First-principles data

## NbPtGe (space group No. 189)
r²SCAN results
Ge 4p orbital occupancy per atom: 2.9
occupied Ge 4p band centre relative to EF: -4.50 eV

## V2I3Br3 (space group No. 6)
r2SCAN+U+rVV10 results
V 3d orbital occupancy per atom: 3.5
occupied V 3d band center relative to the valence band maximum: -1.87 eV
I 5p orbital occupancy per atom: 5.2
occupied I 5p band center relative to the valence band maximum: -1.75 eV
Br 4p orbital occupancy per atom: 5.4
occupied Br 4p band center relative to the valence band maximum: -2.46 eV